Calculations on Ga2Se5 (C2/c, #15) with derived from a calculation of effective masses (r²SCAN on HSE06+D3's structure, without spin-orbit coupling) yield a ratio of the heaviest to the lightest electron mass within the layers in r2SCAN of 5.26 and an electron mass in the lightest direction within the layers in r2SCAN of 0.35 mₑ.